Computed values

With PBEsol, we obtain for a (110) slab of TiRuNiAl (P4mm) (4.3 Å thick film) an avg. NN distance r_NN of 2.439 Å, a height difference between the highest and lowest nuclei in the film of 2.400 Å and a shortest nearest-neighbor distance of 2.434 Å. With PBE, we obtain for a (100) slab of ordered Zr0.5Ti0.5Si (Pmn21) (5.6 Å thick film) an avg. NN distance r_NN of 2.503 Å, a height difference between the highest and lowest nuclei in the film of 3.919 Å and a shortest nearest-neighbor distance of 2.395 Å. Calculations on a (001) slab of Fe3Ni4 (C2/m) (17.4 Å thick film) with PBE yield an avg. NN distance r_NN of 2.460 Å, a height difference between the highest and lowest nuclei in the film of 16.33 Å and a shortest nearest-neighbor distance of 2.406 Å. With PBEsol, we obtain for a (11-20) slab of CoPtCu (P3m1) (6.6 Å thick film) an avg. NN distance r_NN of 2.436 Å, a height difference between the highest and lowest nuclei in the film of 5.311 Å and a shortest nearest-neighbor distance of 2.309 Å. Calculations on a 2D sheet of BiSbSeTe2 (P21/m) (1 ML) with PBE+D3(BJ) yield an avg. NN distance r_NN of 2.978 Å, a geometric thickness (center to center of the outermost atoms) of 7.188 Å, a lattice constant a of 4.208 Å and a unit-cell edge length b of 7.301 Å. Calculations on a (11-20) slab of YScInN3 (P3m1) (6.6 Å thick film) with PBEsol yield an avg. NN distance r_NN of 2.138 Å, a height difference between the highest and lowest nuclei in the film of 5.086 Å and a shortest nearest-neighbor distance of 2.052 Å. Calculations on the (001) surface of α-NaVO3 (C2/c) (11.1 Å film) with PBEsol yield an avg. NN distance r_NN of 1.807 Å, a height difference between the highest and lowest nuclei in the film of 9.926 Å and a shortest nearest-neighbor distance of 1.620 Å. Calculations on a (11-20) slab of ScVNO (R3m) (7.5 Å thick film) with PBEsol (remark: doubtful) yield an avg. NN distance r_NN of 1.985 Å, a height difference between the highest and lowest nuclei in the film of 6.129 Å and a shortest nearest-neighbor distance of 1.877 Å.